Formula & Symmetry & System & Theory & Result \\
\hline
ScCo₂Si & Fm3̄m & double counting: fixed, bands: pbesol, kelvin: 600 & PBEsol+DMFT at 600 K with a fixed double counting, paramagnetic & gap in the paramagnetic DMFT spectral function 0.0 eV; m*/m_band (DMFT) 1.81; Sommerfeld coefficient γ per formula unit from DMFT 28.4 mJ/(mol K²); maximum persistent local magnetic moment along one axis in the paramagnetic state (DMFT) 0.39 Bohr magnetons; maximum root-mean-square z component of the instantaneous local moment in DMFT 1.41 Bohr magnetons \\
MnRu₃Ge₆ & Pcc2 & double counting: fixed, bands: r2scan, kelvin: 600 & r²SCAN+DMFT at 600 K with a fixed double counting, paramagnetic & gap in the paramagnetic DMFT spectral function 0.0 eV; maximum persistent local magnetic moment along one axis in the paramagnetic state (DMFT) 1.26 Bohr magnetons; maximum root-mean-square z component of the instantaneous local moment in DMFT 2.24 Bohr magnetons \\
Ti3Fe2N2 & I4/mmm & double counting: fixed, bands: r2scan, kelvin: 600 & r²SCAN+DMFT at 600 K with a fixed double counting, paramagnetic & gap in the paramagnetic DMFT spectral function 0.0 eV; m*/m_band (DMFT) 1.26; Sommerfeld coefficient γ per formula unit from DMFT 8.3 mJ/(mol K²); maximum persistent local magnetic moment along one axis in the paramagnetic state (DMFT) 0.15 Bohr magnetons; maximum root-mean-square z component of the instantaneous local moment in DMFT 1.62 Bohr magnetons \\
Ti₂V₂C₇S₈ & P3 & double counting: fixed, bands: r2scan, kelvin: 600 & r²SCAN+DMFT at 600 K with a fixed double counting, paramagnetic & gap in the paramagnetic DMFT spectral function 0.0 eV; m*/m_band (DMFT) 1.49; Sommerfeld coefficient γ per formula unit from DMFT 27.7 mJ/(mol K²); maximum persistent local magnetic moment along one axis in the paramagnetic state (DMFT) 0.52 Bohr magnetons; maximum root-mean-square z component of the instantaneous local moment in DMFT 1.80 Bohr magnetons \\
NiPd₅ & C2/m & double counting: fixed, bands: pbesol, kelvin: 600 & PBEsol+DMFT at 600 K with a fixed double counting, paramagnetic & gap in the paramagnetic DMFT spectral function 0.0 eV; m*/m_band (DMFT) 1.48; Sommerfeld coefficient γ per formula unit from DMFT 45.0 mJ/(mol K²); maximum persistent local magnetic moment along one axis in the paramagnetic state (DMFT) 0.73 Bohr magnetons; maximum root-mean-square z component of the instantaneous local moment in DMFT 1.07 Bohr magnetons \\
Ti3CrCo4Si4 & Pm & double counting: fixed, bands: pbesol, kelvin: 600 & PBEsol+DMFT at 600 K with a fixed double counting, paramagnetic & gap in the paramagnetic DMFT spectral function 0.0 eV; m*/m_band (DMFT) 1.97; Sommerfeld coefficient γ per formula unit from DMFT 55.4 mJ/(mol K²); DMFT local moment m_loc on long timescales 1.79 Bohr magnetons; DMFT instantaneous local magnetic moment 2.65 Bohr magnetons \\
Cu₄PdAl₅O₁₀ & R3̄m & u: 5.2, double counting: fixed, bands: pbesol, kelvin: 600 & PBEsol+DMFT at 600 K with U = 5.2 eV and a fixed double counting, paramagnetic & gap in the paramagnetic DMFT spectral function 0.0 eV; m*/m_band (DMFT) 1.05; Sommerfeld coefficient γ per formula unit from DMFT 6.7 mJ/(mol K²); maximum persistent local magnetic moment along one axis in the paramagnetic state (DMFT) 0.14 Bohr magnetons; maximum root-mean-square z component of the instantaneous local moment in DMFT 0.87 Bohr magnetons \\
Fe₃NS₂ & Imm2 & double counting: fixed, bands: pbesol, kelvin: 600 & PBEsol+DMFT at 600 K with a fixed double counting, paramagnetic & gap in the paramagnetic DMFT spectral function 0.0 eV; maximum persistent local magnetic moment along one axis in the paramagnetic state (DMFT) 2.62 Bohr magnetons; maximum root-mean-square z component of the instantaneous local moment in DMFT 2.92 Bohr magnetons \\